| crystal | space group | system | method | remark | result |
|---|---|---|---|---|---|
| ferroelectric LiTaO3 | R3c | - | GLLB-SC | doubtful | harmonic average of the effective mass of holes over crystal directions 2.226 m_0 |
| Pb2LiCsCl6 | P4/mmm | under 3 GPa | DFT (PBE) | - | harmonic average of the effective mass of holes over crystal directions 0.279 m_0 |
| tetragonal PbTiO3 | P4mm | +2% biaxial strain in the (110) plane | DFT (PBEsol) | - | harmonic average of the effective mass of holes over crystal directions 0.511 m_0; ΔE vs. the undeformed cell 5.659 meV/atom; average in-plane normal stress (+ tensile, − compressive) 3.533 GPa |
| ordered Mg0.2Zn0.8Se | R3m | - | LAK | - | harmonic average of the effective mass of holes over crystal directions 0.402 m_0 |
| zirconium tetrachloride | P2/c | - | DFT-LDA | doubtful | harmonic average of the effective mass of holes over crystal directions 1.756 m_0 |
| zirconia | C2/m | - | LAK | - | harmonic average of the effective mass of holes over crystal directions 4.122 m_0 |
| BiTlBr4 | Cmmm | - | DFT (PBEsol) | - | harmonic average of the effective mass of holes over crystal directions 0.504 m_0 |
| ferroelectric LiNbO3 | R3c | -1.5% biaxial strain in the (11-20) plane | DFT (PBEsol) | doubtful | harmonic average of the effective mass of holes over crystal directions 1.863 m_0 |
| ZrSiC2 | P63mc | - | revPBE | - | harmonic average of the effective mass of holes over crystal directions 0.674 m_0 |
| ScInAl2As4 | P3m1 | -0.75% biaxial strain in the (0001) plane | DFT-LDA | - | harmonic average of the effective mass of holes over crystal directions 0.291 m_0; ΔE vs. the undeformed cell 1.055 meV/atom; average in-plane normal stress (+ tensile, − compressive) -0.877 GPa |
| Ti2Ba3O7 | Fmm2 | - | DFT (PBEsol) | doubtful | harmonic average of the effective mass of holes over crystal directions 1.347 m_0 |
| ScLuSi2O7 | C2 | - | mBJ | doubtful | harmonic average of the effective mass of holes over crystal directions 3.485 m_0 |
| GeTi2O6 | C2 | - | DFT (PBEsol) | doubtful | harmonic average of the effective mass of holes over crystal directions 2.513 m_0 |
| ordered Hf0.5Zr0.5O2 | I41/a | - | DFT (PBE) | doubtful | harmonic average of the effective mass of holes over crystal directions 1.590 m_0 |
| SnTi2Ba3O9 | P4/mmm | under 4 GPa | DFT (PBEsol) | doubtful | harmonic average of the effective mass of holes over crystal directions 1.339 m_0 |
| lead sesquioxide | Cmcm | +2% strain along [100], no Poisson relaxation | DFT (PBEsol) | doubtful | harmonic average of the effective mass of holes over crystal directions 1.354 m_0 |
| ordered Hf0.4Zr0.6O2 | C2/m | - | DFT (PBEsol) | doubtful | harmonic average of the effective mass of holes over crystal directions 0.707 m_0 |
| BaPb2Sn3O9 | P4/mmm | - | optB88-vdW | doubtful: the gap is so narrow that the bands may be inverted | harmonic average of the effective mass of holes over crystal directions 1.716 m_0 |
| CaCo2S4 | Fd-3m | - | PBEsol+U | - | harmonic average of the effective mass of holes over crystal directions 2.336 m_0 |
| TiSi2O6 | C2 | - | DFT (PBEsol) | - | harmonic average of the effective mass of holes over crystal directions 2.726 m_0 |
| Hf2SrCaO6 | Pmm2 | same cell size and shape as CaSrTi2O6 | DFT (PBE) | doubtful | harmonic average of the effective mass of holes over crystal directions 2.994 m_0 |
| Sn2GeSeTe2 | P-3m1 | - | optB88-vdW | doubtful: the gap is so narrow that the bands may be inverted | harmonic average of the effective mass of holes over crystal directions 0.065 m_0 |
| Zn2Sn3O8 | C2/m | at 1.5 GPa | PBE+D3(BJ) | doubtful | harmonic average of the effective mass of holes over crystal directions 5.530 m_0 |
| La3SrAs3S | P-6m2 | - | DFT (PBEsol) | - | harmonic average of the effective mass of holes over crystal directions 0.336 m_0 |